At the r2SCAN meta-GGA level, Sr2Cu3AuGe4 (P-4m2) shows an interband imaginary permittivity ε″ at 0.5 eV of 52, an interband imaginary permittivity ε″ at 0.75 eV of 38, an interband imaginary permittivity ε″ at 1 eV of 28, an interband imaginary permittivity ε″ at 1.25 eV of 23, an interband imaginary permittivity ε″ at 1.5 eV of 15 and an interband imaginary permittivity ε″ at 2 eV of 7.9.
At the r2SCAN meta-GGA level, triclinic Ti$_{2}$PdS$_{6}$ (P$\bar{1}$, no. 2) shows a r2SCAN gap without SOC of 0.53 eV.
According to r2SCAN meta-GGA, orthorhombic Rh$_{4}$Ba$_{2}$Si$_{5}$ (Cmcm, no. 63) has a ΔE$_{f}$ of -0.81 eV atom⁻¹.
At the r2SCAN+U+rVV10 level, CoSeO4·5H2O (P-1, #2) shows an energy above the hull (EAH) of 0.0 meV/atom and a density of 2.63 g cm⁻³. In the lab, it shows a density of 2.51 g/cm³.
According to r2SCAN+U, CaFe2(P2O7)2 (P-1) has a compression modulus of 79 GPa.
According to r2SCAN meta-GGA, tetragonal Al$_{6}$TaHf (P4/mmm, no. 123) has an unscreened intraband plasma energy of 3.14 eV, a minimum Drude plasma frequency over polarization directions of 2.70 eV, a lowest plasmon energy of 17.38 eV, a percentage of solar radiation absorbed by an opaque slab of 47 %, a VLT (10 nm film) of 16 % and a width of the energy range where the principal components of Re ε differ in sign of 0.00 eV.
According to r2SCAN meta-GGA, monoclinic AgNaRbF$_{6}$ (C2, no. 5) has an avg. Bader vol. (Rb) of 27.3 Å3, an avg. Bader vol. (Na) of 8.3 Å3, an avg. Bader vol. (Ag) of 11.1 Å3 and an avg. Bader vol. (F) of 17.4 Å3.
At the r2SCAN+rVV10 level, monoclinic TcSrO$_{4}$I (C2/m, no. 12) shows an effective hole mass along the crystallographic c axis of 0.91 m_e and an effective hole mass parallel to b of 26 m_e.